Computed values

r2SCAN predicts that VLa16Si11 (001) in #81 (remark: perhaps lowered by a distortion) has a specific surface energy of 0.88 J m-2.
LDA gives titanium aluminum carbide 312 (10-11) in #194 a specific surface energy of 2.59 J m-2.
r2SCAN predicts that the (010) surface of osarsite (OsAsS) in P21/c has a specific surface energy of 1.49 J m-2.
PBEsol gives Al6TaHf (112) in #123 a specific surface energy of 1.80 J m-2.
r2SCAN+rVV10 predicts that Bi3Ag (112) in #44 (remark: perhaps lowered by a distortion) has a specific surface energy of 0.49 J m-2.
r2SCAN gives the (11-23) surface of Ti2Ni3Ge in P63/mmc a specific surface energy of 2.19 J m-2.
r2SCAN gives PdV23Sc4Ge24 (001) in #5 a specific surface energy of 1.74 J m-2.
r2SCAN gives strontium orthostannate (001) in #64 a specific surface energy of 1.05 J m-2.
r2SCAN predicts that the (001) surface of Ti8GeSi7 in P-1 has a specific surface energy of 1.87 J m-2.
r2SCAN+rVV10 predicts that ZnLi2Ge (311) in #216 (remark: may be polar) has a specific surface energy of 0.98 J m-2.
r2SCAN predicts that the (110) surface of LuScTa2O8 in P2 has a specific surface energy of 1.37 J m-2.
r2SCAN predicts that Ga2BaSiS6 (001) in #1 (remark: may be polar) has a specific surface energy of 0.52 J m-2.
r2SCAN+rVV10 predicts that the (130) surface of Rh3Te2 in Cmcm has a specific surface energy of 0.94 J m-2.
r2SCAN+rVV10 gives strontium tantalum oxynitride (201) in #123 a specific surface energy of 1.35 J m-2.
r2SCAN predicts that the (011) surface of Ba4MgTa10O30 in Imm2 (remark: perhaps lowered by a distortion) has a specific surface energy of 1.20 J m-2.
r2SCAN+rVV10 predicts that Hg2MgSe3 (132) in #44 has a specific surface energy of 0.41 J m-2.
r2SCAN gives monocalcium aluminate (100) in #4 a specific surface energy of 1.39 J m-2.
r2SCAN+rVV10 predicts that digadolinium carbide (10-17) in #166 has a specific surface energy of 1.03 J m-2.
r2SCAN+rVV10 predicts that the (110) surface of NaPb3Te4 in Cmmm has a specific surface energy of 0.48 J m-2.
r2SCAN predicts that SnHg11Cs12Sb12Se36 (010) in #8 has a specific surface energy of 0.18 J m-2.
r2SCAN gives TcSc3 (11-21) in #194 (remark: perhaps lowered by a distortion) a specific surface energy of 1.21 J m-2.
PBEsol predicts that ZnPtHf (130) in #63 has a specific surface energy of 1.76 J m-2.
r2SCAN predicts that the (102) surface of Zn3BeS4 in I-42m has a specific surface energy of 0.57 J m-2.
r2SCAN gives Cu3GeS4 (001) in #121 a specific surface energy of 0.64 J m-2.